Calculated properties

At the HLE17 level, the neutral In vacancy (site 1 of 2) in ordered In0.5Ga0.5N (No. 9) (supercell of 32 atoms) shows a total spin magnetic moment of the cell of 2.996 μ_B and a maximum atom-resolved spin moment of 0.654 μ_B.